1. Co on Cu(100)-supported pseudomorphic bilayer Ni (one adatom): transition-state theory on PBEsol (remark: not checked against measurements; the added element's arrangement is assumed; the prefactor is assumed, and may be tenfold off) exchange rate per path with a surface atom at 25 °C 9.7 s⁻¹, exchange rate per path with a surface atom at 100 °C 2100 s⁻¹, exchange rate per path with a surface atom at 250 °C 920000 s⁻¹, exchange rate per path with a surface atom at 400 °C 2.7e+07 s⁻¹
2. single Co adatom on Mo(110) with Ag in a quarter of its top layer: transition-state theory on RPBE with r2SCAN+rVV10's prefactor (remark: not checked against measurements; functionals disagree on its spin; the added element's arrangement is assumed; the prefactor is assumed, and may be tenfold off) exchange rate per path with a surface atom at 25 °C 2e-07 s⁻¹, exchange rate per path with a surface atom at 100 °C 0.0015 s⁻¹, exchange rate per path with a surface atom at 250 °C 38 s⁻¹, exchange rate per path with a surface atom at 400 °C 10000 s⁻¹
3. a single W adatom on Al(111): transition-state theory on RPBE (remark: the same calculation in r2SCAN+rVV10 missed its lab check on barriers; functionals disagree on its spin; the prefactor is assumed, and may be tenfold off) exchange rate per path with a surface atom at 25 °C 1.9e+11 s⁻¹
4. adsorbed Co monomer on Au(111) stretched biaxially by 1.5%: transition-state theory on RPBE with r2SCAN+rVV10's prefactor (remark: not checked against measurements; the prefactor is assumed, and may be tenfold off) exchange rate per path with a surface atom at 25 °C 4.1e+06 s⁻¹, exchange rate per path with a surface atom at 100 °C 6.3e+07 s⁻¹, exchange rate per path with a surface atom at 250 °C 1.4e+09 s⁻¹, exchange rate per path with a surface atom at 400 °C 7.8e+09 s⁻¹